Relaxed structures from a DFT study of a free-standing (001) film of 6 cation layers cut from monoclinic (P21/c) HfO2; with 4 H2O taken up on each face per 26 Å² cell

They can include metastable forms, forms that only their symmetry keeps from distorting, and reference structures, such as a clean host or a free molecule. Many lattices were held, and may come from another functional. Learned potentials proposed many of the starting structures, and made any amorphous part.

A film (16 H, 12 Hf and 32 O atoms), relaxed in r2SCAN+rVV10:
60
Lattice="5.0868 0 0 0 5.1829 0 0 0 35" pbc="T T F"
H 4.824 0.786 7.015
H 0.378 3.382 7.134
O 4.465 1.617 7.371
O 0.416 4.252 7.564
H 2.961 1.02 8.051
H 1.684 0.078 8.248
H 4.696 1.539 8.337
H 4.881 4.124 8.321
O 2.265 0.739 8.694
H 3.176 3.138 9.345
O 3.85 3.745 9.673
O 4.578 1.211 9.976
H 0.545 5.148 10.232
O 1.138 4.418 10.574
Hf 3.007 0.246 10.799
Hf 0.018 2.742 11.22
O 1.833 1.821 11.406
O 3.567 3.972 12.222
O 4.062 1.277 12.462
O 0.74 3.386 13.165
Hf 2.494 2.392 13.399
Hf 4.706 4.962 13.836
O 1.375 0.809 14.044
O 3.133 3.839 14.813
O 3.643 1.34 15.019
O 0.33 4.368 15.756
Hf 2.082 0.217 15.986
Hf 4.276 2.804 16.423
O 0.942 1.777 16.649
O 2.711 3.934 17.398
O 3.221 1.25 17.602
O 4.989 3.407 18.351
Hf 1.655 2.38 18.577
Hf 3.849 4.967 19.014
O 0.515 0.816 19.244
O 2.289 3.844 19.981
O 2.798 1.345 20.188
O 4.557 4.375 20.956
Hf 1.225 0.222 21.164
Hf 3.437 2.792 21.601
O 0.105 1.798 21.835
O 1.869 3.907 22.538
O 2.365 1.212 22.779
O 4.099 3.363 23.594
Hf 0.827 2.442 23.78
Hf 2.924 4.937 24.201
O 4.794 0.765 24.425
H 0.3 0.036 24.768
O 1.353 3.973 25.024
O 2.082 1.439 25.327
H 2.756 2.045 25.655
O 3.667 4.444 26.306
H 1.052 1.059 26.679
H 1.236 3.644 26.663
H 4.248 5.105 26.752
H 2.971 4.163 26.949
O 0.43 0.93 27.436
O 1.467 3.566 27.629
H 0.468 1.8 27.867
H 1.109 4.397 27.985

A film (16 H, 12 Hf and 32 O atoms), relaxed in r2SCAN+rVV10:
60
Lattice="5.0868 0 0 0 5.1829 0 0 0 35" pbc="T T F"
H 4.83 0.763 6.991
H 0.382 3.36 7.109
O 4.471 1.595 7.345
O 0.421 4.23 7.539
H 2.966 1.002 8.026
H 1.689 0.06 8.223
H 4.701 1.519 8.312
H 4.885 4.103 8.296
O 2.268 0.723 8.668
H 3.178 3.122 9.32
O 3.852 3.729 9.649
O 4.58 1.195 9.952
H 0.548 5.131 10.207
O 1.14 4.402 10.549
Hf 3.01 0.23 10.775
Hf 0.02 2.726 11.196
O 1.835 1.804 11.383
O 3.569 3.956 12.198
O 4.065 1.261 12.439
O 0.743 3.37 13.141
Hf 2.496 2.375 13.375
Hf 4.708 4.945 13.813
O 1.376 0.793 14.022
O 3.136 3.821 14.79
O 3.645 1.322 14.996
O 0.332 4.349 15.733
Hf 2.085 0.198 15.964
Hf 4.279 2.786 16.401
O 0.945 1.759 16.628
O 2.713 3.915 17.378
O 3.224 1.232 17.58
O 4.991 3.385 18.331
Hf 1.657 2.358 18.557
Hf 3.855 4.951 18.992
O 0.523 0.79 19.219
O 2.29 3.825 19.964
O 2.801 1.327 20.166
O 4.559 4.36 20.935
Hf 1.235 0.189 21.147
Hf 3.428 2.786 21.581
O 0.111 1.78 21.803
O 1.885 3.903 22.541
O 2.381 1.203 22.746
O 4.12 3.364 23.562
Hf 0.793 2.332 23.746
Hf 3.047 4.985 24.158
O 4.797 0.761 24.372
H 0.626 4.703 24.878
O 1.305 3.978 25.047
O 2.11 1.457 25.304
H 2.814 2.037 25.62
O 3.661 4.438 26.289
H 1.052 1.061 26.638
H 1.224 3.601 26.724
H 4.251 5.1 26.723
H 2.97 4.169 26.939
O 0.446 0.913 27.406
O 1.477 3.553 27.679
H 0.489 1.767 27.865
H 1.121 4.397 28.009

A film (16 H, 12 Hf and 32 O atoms), relaxed in r2SCAN+rVV10:
60
Lattice="5.0868 0 0 0 5.1829 0 0 0 35" pbc="T T F"
H 4.809 0.763 6.975
H 0.358 3.394 7.124
O 4.452 1.607 7.304
O 0.402 4.247 7.584
H 2.959 0.995 8.045
H 1.678 0.064 8.263
H 4.705 1.56 8.26
H 4.88 4.1 8.349
O 2.267 0.728 8.696
H 3.114 3.129 9.364
O 3.818 3.709 9.68
O 4.623 1.189 9.936
H 0.215 0.464 10.106
O 1.13 4.406 10.614
Hf 2.881 0.181 10.826
Hf 0.048 2.834 11.238
O 1.808 1.804 11.42
O 3.547 3.963 12.238
O 4.043 1.263 12.441
O 0.728 3.384 13.183
Hf 2.499 2.38 13.401
Hf 4.692 4.978 13.836
O 1.37 0.803 14.044
O 3.125 3.839 14.817
O 3.637 1.343 15.016
O 0.315 4.381 15.766
Hf 2.072 0.216 15.988
Hf 4.269 2.81 16.424
O 0.939 1.787 16.644
O 2.702 3.936 17.402
O 3.214 1.252 17.598
O 4.978 3.401 18.357
Hf 1.647 2.379 18.576
Hf 3.844 4.973 19.012
O 0.515 0.807 19.234
O 2.279 3.845 19.985
O 2.792 1.349 20.183
O 4.547 4.385 20.956
Hf 1.225 0.21 21.164
Hf 3.417 2.808 21.599
O 0.102 1.804 21.817
O 1.874 3.925 22.559
O 2.37 1.225 22.762
O 4.109 3.384 23.58
Hf 0.782 2.353 23.762
Hf 3.035 5.006 24.174
O 4.786 0.782 24.386
H 0.615 4.724 24.894
O 1.293 3.999 25.064
O 2.099 1.478 25.32
H 2.803 2.059 25.636
O 3.651 4.459 26.304
H 1.039 1.086 26.652
H 1.213 3.625 26.739
H 4.24 5.122 26.737
H 2.959 4.191 26.954
O 0.432 0.938 27.418
O 1.466 3.577 27.695
H 0.475 1.792 27.877
H 1.11 4.421 28.025
